1. free-standing 2H-MoS2 ML with Nb at one Mo site and an H atom adsorbed beside it: DFT-HSE06 (remark: the same atoms are lower as another defect; not checked against measurements) binding energy (positive if they attract) (between neutral defects) 1.65 eV
2. Re on W's site beside O on Se's site in free-standing monolayer 2H-WSe2: DFT-HSE06 (remark: not checked against measurements) binding energy (positive if they attract) (between neutral defects) -0.13 eV